Computed values

compound  symmetry  system  theory  remark  result
BaPdAl₃  I4mm, no. 107  wavelength: 633, thickness: 10  PBEsol  -  mean absorption cross section per unit volume of a small sphere in water at wavelengths from 400 to 700 nm 20.9 μm² per μm³; mean absorption cross section per unit volume of a small sphere in water at wavelengths from 700 to 1350 nm 4.6 μm² per μm³; avg. imaginary dielectric constant from band-to-band transitions (800–2500 nm) 42.3
NiGe₃P₄  P-43m, no. 215  -  HSE06  -  calculated minimum direct band gap 0.49 eV
ZrGeTe4  Cmc21  -  HSE06  -  calculated minimum direct band gap 0.91 eV
BaAuH  P4/nmm, no. 129  -  a learned potential, on a structure that the potential relaxed and DFT didn't  -  volume after relaxation with a machine-learning interatomic potential instead of DFT 23.05 Å³ per atom; E_f (MLIP energy and geometry, not DFT-relaxed) -0.439 eV atom⁻¹; energy relative to competing phases from a machine-learning potential, on a geometry optimized with the potential but not with DFT 198 meV atom⁻¹
YZrSe₂  R-3m, no. 166  -  PBEsol  -  magnetic moment 0.00 μB per atom
LiMgGe  F-43m  -  r2SCAN  -  minimum principal-axis plasma energy ħω_p,min 5.31 eV; α_sol (flat surface) 40 %; plasmonic quality factor −ε1/ε2 at 250 nm 0.36; power reflection coefficient at 250 nm 48 %; visible light transmittance of a film 10 nm thick 84 %; reflectivity difference ΔR between polarisations at λ = 250 nm 0 points
rock-salt BaS  Fm-3m  -  r2SCAN+rVV10 with independent particles and HSE06's gap, where absorption reaches 1 per μm  by direct transitions alone, 0.13 eV above the indirect gap  photon energy at α = 1 × 10⁴ cm⁻¹ 3.25 eV
Ti₆C₃O₄  C2/m, no. 12  -  r2SCAN+rVV10  -  maximum plasma frequency over all directions 5.00 eV; difference between the maximum and minimum plasma frequencies 3.80 eV
LaRhP  I4₁md, no. 109  -  r2SCAN  -  cell volume per atom 20.6 Å³ per atom
Ti6MoGe  P-6m2  -  a learned potential, harmonic, on a structure that the potential relaxed and DFT didn't  -  frequency of the softest zone-centre optic mode with a machine-learning interatomic potential (negative when imaginary) 20 1/cm; MLIP highest zone-center phonon frequency without the non-analytical correction 298 1/cm; lowest cell-doubling zone-boundary phonon frequency (MLIP, imaginary modes shown as negative) -29 1/cm; imaginary soft-mode frequency from an ML potential (most negative value, 0 if none) -29 1/cm; highest phonon frequency from a machine-learned interatomic potential 298 1/cm
CuZn₂GaS₄  I-42m, no. 121  temperature: 300  r2SCAN  -  proportion of heat-carrying phonon scattering due to four-phonon interactions in an r2SCAN BTE calculation at 300 K 15 %; phonon mean free path at which the normalized cumulative κL reaches 0.5 (BTE with r2SCAN, T = 300 K) 307.3 nm
LaSiI  P-3m1, no. 164  -  r2SCAN+rVV10  -  E_f -1.28 eV atom⁻¹
BiScNb₂O₈  C2, no. 5  -  r2SCAN  -  magnetic moment 0.00 μB per atom
BaAg₂S₂  R-3m, no. 166  -  DD-RSH-CAM with spin-orbit coupling  -  calculated energy by which the lowest direct gap exceeds the band gap with the DD-RSH-CAM functional 0.14 eV
CsLuS2  P-3m1  -  HSE06  -  calculated minimum direct band gap 3.31 eV
LaPSe  P2₁/m, no. 11  -  r2SCAN  -  E_f -1.78 eV atom⁻¹